{"formula": "amorphous Ti0.8Nb0.2O2.1 on SiGe3", "xc": "r²SCAN with hybrid band edges", "remark": "a learned potential made the glass; this method failed its lab check", "electron barrier [eV]": 0.629, "hole barrier [eV]": 3.224}
{"formula": "Pd (001) on a BaO-terminated cubic perovskite-type BaTiO3 (001) substrate", "xc": "r²SCAN+rVV10", "remark": "the interface didn't stay intact", "spacing [Å]": 2.31}